Q: What does TASK give for an O vacancy with added 2 H near the interface of amorphous Al2O3 on monolayer WSe2 (1.7 Å into the amorphous Al2O3 from interface 1) (remark: one site in one model; one charge is only metastable; the passivant doesn't stay bonded at the defect; a nearby site is lower; a lower state of another sort isn't counted; includes a wider rearrangement of the stack; an unsure charge correction; the same calculation in HSE06 missed its lab check)?
A: The ε(+4/+2) − E<sub>VBM</sub> (monolayer WSe<sub>2</sub>) is -0.49 eV.